Computed values

When rhombohedral K2O in R-3m is calculated with MACE-MPA-0+D3(BJ) (machine-learned potential), the lowest zone-centre optic mode frequency (negative when imaginary) is 65.20 cm-1.

We ran MACE-MPA-0 (machine-learned potential) on tetragonal AgNaO4PTl in I-4 and found that its lowest zone-centre optic mode frequency (negative when imaginary) is 37.18 cm-1.

When tetragonal AlAu2SnY in P4/nmm is calculated with SevenNet-l3i5 (machine-learned potential), the lowest zone-centre optic mode frequency (negative when imaginary) is 27.66 cm-1.

We ran PET-MAD-S 1.6+D3(BJ) (machine-learned potential) on wurtzite MgTe and found that its lowest zone-centre optic mode frequency (negative when imaginary) is 39.87 cm-1.

When monoclinic ordered Zn0.8Hg0.2O in C2/m is calculated with SevenNet-0 (machine-learned potential), the lowest zone-centre optic mode frequency (negative when imaginary) is -51.17 cm-1.

When TaRhCu4 in F-43m is calculated with HSE, the lowest zone-centre optic mode frequency (negative when imaginary) is 87.58 cm-1.

We ran MACE-MPA-0 (machine-learned potential) on NaTbTe2 in R-3m and found that its lowest zone-centre optic mode frequency (negative when imaginary) is 85.92 cm-1.

When trigonal Cd4HgS6Zn in P3m1 is calculated with Stillinger-Weber (force field), the lowest zone-centre optic mode frequency (negative when imaginary) is 37.57 cm-1.

When tetragonal Mg3Pd12W in P4/mmm is calculated with SevenNet-l3i5 (machine-learned potential), the lowest zone-centre optic mode frequency (negative when imaginary) is 46.71 cm-1.

When orthorhombic PbTa5 in Cmmm is calculated with PET-MAD-S 1.6 (machine-learned potential), the lowest zone-centre optic mode frequency (negative when imaginary) is 55.39 cm-1.

When tetragonal BiIn in P4/nmm ((100) in-plane biaxial strain of +4.5%, no out-of-plane cell relaxation) is calculated with MACE-MPA-0 (machine-learned potential), the lowest zone-centre optic mode frequency (negative when imaginary) is 37.45 cm-1.

We ran GGA-PBEsol on K2InGaSb2 in Cm and found that its lowest zone-centre optic mode frequency (negative when imaginary) is 61.11 cm-1.

When Ti2NiF9 in P-3m1 is calculated with r²SCAN (remark: doubtful), the lowest zone-centre optic mode frequency (negative when imaginary) is -557.0 cm-1.

When galena (PbS) in Fm-3m (+0.5% biaxial strain in the (110) plane) is calculated with PET-MAD-S 1.6 (machine-learned potential), the lowest zone-centre optic mode frequency (negative when imaginary) is 64.46 cm-1.

We ran DFT-LDA on trigonal S2Se2TiV in P-3m1 (remark: doubtful) and found that its lowest zone-centre optic mode frequency (negative when imaginary) is 46.36 cm-1.

We ran GGA-PBEsol on orthorhombic CuMoTi6 in Pmmm and found that its lowest zone-centre optic mode frequency (negative when imaginary) is 115.2 cm-1.

When tetragonal CaLaSe2 in P4/mmm is calculated with PBEsol+SOC, the lowest zone-centre optic mode frequency (negative when imaginary) is 79.11 cm-1.

We ran Stillinger-Weber (force field) on tetragonal Se2TeZn3 in I-4m2 and found that its lowest zone-centre optic mode frequency (negative when imaginary) is 85.89 cm-1.

We ran rVV10 on monoclinic C5H6O2 in P21/c and found that its lowest zone-centre optic mode frequency (negative when imaginary) is 26.84 cm-1.

When monoclinic Br2CaCl4KSb in C2 is calculated with GGA-PBEsol, the lowest zone-centre optic mode frequency (negative when imaginary) is 28.64 cm-1.

We ran DFT-LDA on a sheet of B2NSb and found that its lowest zone-centre optic mode frequency (negative when imaginary) is 120.3 cm-1.

When triclinic C16H10ZnN4O2 in P-1 is calculated with r2SCAN+D3(BJ), the lowest zone-centre optic mode frequency (negative when imaginary) is -107.4 cm-1.

We ran PET-OMat-S (machine-learned potential) on trigonal Ag2Co2In3Sb3 in P3m1 and found that its lowest zone-centre optic mode frequency (negative when imaginary) is 37.62 cm-1.

When orthorhombic Cr2Ir3Ni3 in Fmmm is calculated with PET-OMat-S (machine-learned potential), the lowest zone-centre optic mode frequency (negative when imaginary) is 67.53 cm-1.